| formula | symmetry | case | functional | remark | specific surface energy [J/m²] |
|---|---|---|---|---|---|
| Sc₅AsSe₅(100) surface | #12 | 11.4 Å thin film | N12 | doubtful: it includes the strain energy of another functional's geometry | 1.20 |